Crystal; Symmetry; Functional; Result; measured
monoclinic Rb2Mo2O5(C2O4)2·2H2O; P2_1/c; r2SCAN+U+rVV10; "zz component of the Rb electric-field-gradient tensor in its principal axis system 1.94 ×10²¹ V/m²; (Vxx − Vyy)/Vzz at the Rb site 0.74; magnitude of CQ(Rb) 6.25 MHz; highest zero-field quadrupole resonance frequency of the Rb nuclei 3.40 MHz; zz component of the Mo electric-field-gradient tensor in its principal axis system -10.2 ×10²¹ V/m²; (Vxx − Vyy)/Vzz at the Mo site 0.69"; -
triclinic Rb2Cu(H2P2O7)2·2H2O; P-1; r2SCAN+U; calculated smallest valence-to-conduction band separation at the same k-point 2.78 eV; -
α-KGdW2O8; -; r2SCAN meta-GGA; "average QTAIM atomic volume of K 18.7 Å3; average QTAIM atomic volume of Gd 14.0 Å3; average QTAIM atomic volume of W 9.0 Å3; average QTAIM atomic volume of O 13.8 Å3"; -
monoclinic Rb2PtF8; C2/m; r2SCAN meta-GGA; "nearest-neighbour bond length d(Pt–F) 1.88 Å; nearest-neighbour F–F distance 1.97 Å; nearest-neighbour bond length d(Rb–F) 2.74 Å"; -
tetragonal Hf2TiPt9; P4/mmm; r2SCAN meta-GGA; heat of formation -1.06 eV atom⁻¹; -
YPu4O10; I4/m; r2SCAN+U; "magnetization 0.90 T; spin polarization ratio at the Fermi level 100 %"; -
tetragonal Sc5Au4Sn; P4/mmm; r2SCAN meta-GGA; "n(Sn 5p) per atom summed over filled states 3.1; DOS-weighted average of E − EF over occupied Sn 5p states -3.07 eV"; -
tetragonal LaNiZnN; P4/nmm; r2SCAN meta-GGA; "average QTAIM atomic volume of La 20.1 Å3; average QTAIM atomic volume of Ni 14.7 Å3; average QTAIM atomic volume of Zn 15.0 Å3; average QTAIM atomic volume of N 14.6 Å3"; -
orthorhombic HfO2; Pbca; r2SCAN with spin–orbit coupling; band gap Eg including spin-orbit coupling (r2SCAN) 4.55 eV; HfO2 (amorphous): band gap 5.7 eV (electron energy loss spectroscopy)
monoclinic Sr8RhSi2O14; C2; r2SCAN meta-GGA; "modulus of elasticity in shear 42.0 GPa; E-modulus 110 GPa; Poisson's ratio (μ) 0.31; crystal density 4.95 g/cm^3; bulk modulus 95.2 GPa; AU 0.46"; -
cubic Cu3HfTe4; P-43m; r2SCAN+rVV10; "volume-normalised absorption cross-section of a small spherical particle in water over 400–700 nm 4.1 μm²/μm³; volume-normalised absorption cross-section of a small spherical particle in water over 700–1350 nm 7.0 μm²/μm³"; -
orthorhombic Mg2CdSeS2; Cmc2_1; r2SCAN+rVV10; "elastic stiffness C44 16.0 GPa; elastic stiffness C55 15.9 GPa; elastic stiffness C66 17.3 GPa"; -
orthorhombic RhGa2Sn; Cmcm; r2SCAN meta-GGA; "elastic stiffness C44 40.4 GPa; elastic stiffness C55 64.1 GPa; elastic stiffness C66 26.3 GPa"; -
FeH3; Pm-3m; r2SCAN meta-GGA; maximum integrated spin magnetization within an atomic sphere 2.04 Bohr magnetons; -
trigonal TlIr(SO4)2; P-3; HSE06 hybrid DFT; "calculated smallest valence-to-conduction band separation at the same k-point 4.35 eV; calculated E_gap with SO coupling 4.24 eV; calculated smallest direct gap including spin–orbit coupling (SOC) 4.24 eV"; -
tetragonal LaPO4; I4_1/a; r2SCAN meta-GGA; "energy above the convex hull 59 meV per atom; cohesive energy 6.35 eV atom⁻¹; crystal density 5.23 g/cm^3"; LaPO4 (monazite, P21/c): density 5.08 g/cm³ (calculated from cell)
monoclinic Sb2O3; P2_1/c; r2SCAN meta-GGA; "average QTAIM atomic volume of Sb 21.7 Å3; average QTAIM atomic volume of O 16.0 Å3"; -
Ir6Ga3Sn2B2; P-62m; r2SCAN meta-GGA; "average Bader charge of Ir -0.77 e; average Bader charge of Ga 0.78 e; average Bader charge of Sn 0.90 e; average Bader charge of B 0.23 e"; -
trigonal RbPdIrO6; P312; r2SCAN meta-GGA; net magnetization 0.22 μB per atom; -
W2SeS3; P-6m2; HSE06 hybrid DFT; calculated energy band gap 1.43 eV; -
cubic BaCu4F12; Im-3m; r2SCAN meta-GGA; "ε″ (interband, 0.5 eV) 0.64; ε″ (interband, 0.75 eV) 0.31; ε″ (interband, 1 eV) 0.19; ε″ (interband, 1.25 eV) 1.3; ε″ (interband, 1.5 eV) 4.7; ε″ (interband, 2 eV) 2.3"; -
tetragonal Ti5Ru4In; P4/mmm; r2SCAN meta-GGA; "CIELAB lightness 81; a* (CIELAB colour) 1; CIELAB b* (+ yellow, − blue) -1; C* value in CIELAB color space 1"; -
monoclinic Pa5NpN6; C2/m; r2SCAN meta-GGA; magnitude of ms(Np) with SOC 2.66 Bohr magnetons; -
BaCu6Ge2; P4/mmm; r2SCAN meta-GGA; "CIELAB lightness 82; a* (CIELAB colour) -2; CIELAB b* (+ yellow, − blue) 5; C* value in CIELAB color space 5"; -
monoclinic Sr2ZnAl; P2_1/m; r2SCAN meta-GGA; net magnetization 0.10 μB per atom; -
orthorhombic Sr7Al4Si9; Fmm2; r2SCAN meta-GGA; atomic volume 25.2 Å^3/atom; -
rhombohedral Al2Te3; R3; r2SCAN with spin–orbit coupling; "valence-band spin splitting 0.00 meV; valence-band spin-splitting coefficient α 0.06 eV Å; magnitude of the conduction-band spin splitting 21 meV"; -
monoclinic BaMgB2O5; P2_1/c; HSE06 hybrid DFT; calculated energy band gap 6.46 eV; -
tetragonal K2TlAlO4; I-4; r2SCAN meta-GGA; calculated smallest direct gap including spin–orbit coupling (SOC) 2.55 eV; -
orthorhombic Nd3NbO7; Pnma; r2SCAN meta-GGA; "average Bader charge of Nd 2.21 e; average Bader charge of Nb 2.86 e; average Bader charge of O -1.36 e"; -
tetragonal TlH2AsO4; I-42d; r2SCAN meta-GGA; "zz component of the As electric-field-gradient tensor in its principal axis system 1.19 ×10²¹ V/m²; (Vxx − Vyy)/Vzz at the As site 0.00; magnitude of CQ(As) 8.91 MHz; highest zero-field quadrupole resonance frequency of the As nuclei 4.46 MHz; zz component of the O electric-field-gradient tensor in its principal axis system 12.5 ×10²¹ V/m²; (Vxx − Vyy)/Vzz at the O site 0.49"; -
monoclinic UO2(O2)·4H2O; C2/c; r2SCAN+rVV10; "average Bader charge of U 3.05 e; average Bader charge of O -1.03 e; average Bader charge of H 0.64 e"; -